Formula; Symmetry; Case; Method; Remark; Result
KNaRu₂O₆; C2/c; -; DFT-PBEsol; not the ground state; θ_D^el 219.8 K
Ga₃AlAs₃Sb; R3m; phosphorus at the arsenic position (site 2 of 3), substituted fraction x = 1/12; HSE12s; -; "calculated largest energy gap near the Fermi level 0.747 eV; calculated E_LUMO − E_HOMO 0.747 eV"
La₆In₂Sb; P6̄2m; (101̄0) surface, film thickness 7.5 Å; DFT-PBEsol; -; density of states N(E) averaged over approximately E_F ± 0.2 eV 1.741 states/eV per atom
SnGe₃Si₆; Cm; neutral vacancy on the silicon sublattice (site 5 of 6), 30-atom host supercell; DFT-PBEsol; -; calculated E_LUMO − E_HOMO 0.000 eV
ZrSSe; Pmn21; sheet, 1 layer; HSE06+D3; -; electron affinity χ 5.03 eV
LaYSeS; R3m; (112̄0) surface, film thickness 16.1 Å; rVV10; -; work function 2.94 eV
SrS; -; (001) thin film, approx. thickness 15 Å, Pb instead of the outermost Sr; DFT-PBEsol; -; valence band maximum below the vacuum level 4.66 eV
Hf2IrSi2; Immm; (100) surface, 7.5 Å film; HSE12+SOC; -; calculated electronic band gap 0.00 eV
Ra₂LuSbO₆; Fm3̄m; neutral native oxygen interstitial, 30-atom host supercell; r2SCANh; -; "calculated E_LUMO − E_HOMO 2.337 eV; cell spin magnetic moment 2 Bohr magnetons; largest on-site spin moment 1.286 Bohr magnetons"
CuAuSn; F-43m; (110) surface, 4.3 Å film; DFT-HSE06; -; calculated electronic band gap 0.00 eV
BaSrMgPd; R3m; (112̄0) surface, film thickness 4.6 Å; r2SCAN+SOC; -; γ_surf 0.38 J m-2
MgGa₁₂; Im3̄; neutral interstitial hydrogen atom, Mg-rich case, periodic cell with 26 atoms; PET-MAD-S 1.6 (machine-learned potential); -; formation energy E_f 1.09 eV
FePtNi; C2; (100) surface, film thickness 8.5 Å; HSE03; -; net magnetic moment μ 1.54 Bohr magnetons per atom
SnPt₁₁Al₄; Pm; long dopant–dopant distance; DFT-HSE06; doubtful: it includes the strain energy of another functional's geometry; binding energy E_b of the defect pair (negative for attraction) 0.595 eV
Y₃Co₂Ni; P4/mmm; -; r2SCAN+rVV10; -; net magnetic moment μ 0.19 Bohr magnetons per atom
Y2CN2O2; P-3m1; (11-20) surface, 9.2 Å film; HSE12; -; electron affinity χ 1.11 eV
La3Rh2In3; P-62m; -; vdW-DF3-opt1; -; E_form -0.65 eV per atom
Ta₂CrFe; Pm3̄m; -; TM; -; "density of states N(E) averaged over approximately E_F ± 0.4 eV 0.662 states/eV per atom; spin polarization P close to the Fermi level 27.60 %; largest on-site spin moment 0.910 Bohr magnetons"
Cu₆SnO₈; Fm3̄m; -; DFT-PBEsol; -; density of states N(E) averaged over approximately E_F ± 0.4 eV 0.436 states/eV per atom
Hf₅CoZn₄; P4/mmm; -; DFT-PBEsol; -; E_form -0.24 eV per atom
CsKO₂; C2/c; -; HISS; -; "calculated largest energy gap near the Fermi level 4.117 eV; calculated E_LUMO − E_HOMO 4.117 eV"
RbVO₃; Pbcm; (010) surface, film thickness 17.0 Å; DFT-HSE06; -; electron affinity χ 2.89 eV
TiAl3-type VPt₃; -; gold at the platinum position (site 1 of 2), substituted fraction x = 1/24; BEEF-vdW; -; "density of states N(E) averaged over approximately E_F ± 0.4 eV 0.903 states/eV per atom; spin polarization P close to the Fermi level 27.44 %; cell spin magnetic moment 5.582 Bohr magnetons; largest on-site spin moment 0.839 Bohr magnetons"
Ba2HgAsBi; Cmc21; (100) surface, 9.5 Å film; DFT-HSE06; -; electron affinity χ 2.87 eV
InBN₂; I4̄2d; (110) surface, film thickness 7.9 Å; DFT (LDA); -; valence band maximum below the vacuum level 5.34 eV
InGaAl₄P₆; P1; -; GFN1-xTB (tight binding); -; volume per atom 22.3 Å3/atom
ZrTaMo₂S₈; P6̄m2; -; r2SCAN+rVV10; -; "lattice constant a 3.307 Å; unit-cell edge length c 24.71 Å"
Ga₂Ge₂O₇; P2₁/c; (010) surface, film thickness 9.7 Å; DFT (LDA); -; valence band maximum below the vacuum level 8.05 eV
Y₅P₄Sb; R3̄m; -; PET-OMat-S (machine-learned potential); -; "Voigt–Reuss–Hill shear modulus 48.69 GPa; E_Hill 120.6 GPa; elastic stiffness c11 134.7 GPa; elastic stiffness c12 40.60 GPa; elastic stiffness c13 52.27 GPa; elastic stiffness c33 131.0 GPa"
rutile VO₂; -; cobalt at the vanadium position, 25% Co doping; DFT-r2SCAN; -; "density of states N(E) averaged over approximately E_F ± 0.4 eV 0.354 states/eV per atom; spin polarization P close to the Fermi level 84.64 %; cell spin magnetic moment 1.993 Bohr magnetons; largest on-site spin moment 0.775 Bohr magnetons"
YSc2Rh3; P4/mmm; neutral Rh vacancy (13-fold site), 24-atom cell, from the pure elements; DFT-r2SCAN; -; formation energy E_f 2.18 eV
Y₂Ni₃Cu; P6₃/mmc; (101̄0) surface, film thickness 8.8 Å; PET-OMat-S (machine-learned potential); -; γ_surf 1.20 J m-2